ZrNiPd₂ (P4/mmm, tetragonal); DFT-PBEsol; net spin moment 0.00 μ_B/atom
Cs2Pb2Si4O11 (C2); DFT (r2SCAN); static εr 7.4